Calculated properties

Compound	Symmetry	System	Functional	Remark	γ<sub>surf</sub> [J m-2]
(0001)-oriented Ni<sub>2</sub>Sn<sub>3</sub> surface	R-3c	d<sub>slab</sub> = 10.9 Å	HSEsol	doubtful: it includes the strain energy of another functional's geometry	1.61